crystal  symmetry  system  theory  result
Hf2Ni3Si4  Cmce  -  GGA-PBEsol  V/N 13.2 Å³ per atom
MgCdIn4S8  F-43m  Zn substituting for In, 12.5% Zn  r²SCAN  a 10.81 Å; average of the 6 shortest interatomic distances from the doping site 2.538 Å; change in cell volume per atom -1.549 %